Crystal & System & Functional & Remark & Initial mean ICOHP of intact O–Cu backbonds, surface O later bonded to 1 added H [eV] & Post-modification mean ICOHP of surviving back bonds to Cu at surface O bonded to 1 added H [eV] \\
\hline
initially bare Cu2O(111), after adsorbing 7.3 HCl per nm² & 1.24 nm² cell & r2SCAN+rVV10 & a rebuilt layer, which a real surface needn't reach; from a provisional projection & -3.00 & -2.55 \\